{"formula": "Ti3V2C5", "sg": "C2/m", "case": "neutral V vacancy, 30-atom cell", "xc": "rev-vdW-DF2", "near-Fermi-level density of states (DOS, window half-width ≈ 0.4 eV) [states/eV per atom]": 0.329}
{"formula": "CV2", "sg": "P-3m1", "case": "Br substituting for C, 1 in 9", "xc": "HSE06", "near-Fermi-level density of states (DOS, window half-width ≈ 0.4 eV) [states/eV per atom]": 0.454}
{"formula": "Ca2LaNbO6", "sg": "Pc, #7", "case": "hafnium replacing niobium (Hf_Nb), substitution level 1/4", "xc": "r2SCAN", "calculated largest energy gap near the Fermi level [eV]": 3.988, "calculated energy gap between occupied and unoccupied states [eV]": 0.000}
{"formula": "LaYSc2O6", "sg": "Pmn21, #31", "case": "(0 1 0) surface plane, thickness t = 11.5 Å", "xc": "r2SCAN+D3(BJ)-ATM", "E_surf [J/m2]": 1.46}